Calculated properties

| compound | space group | system | method | remark | E(+/−) - E_VBM [eV] | E_CBM - E(+/−) [eV] |
|---|---|---|---|---|---|---|
| As4 Be1 Sn2 Zn1 | I-4 | substitutional O on the As site (OAs) | r²SCAN with HSE06 band edges | further charges may be stable | 0.33 | 0.82 |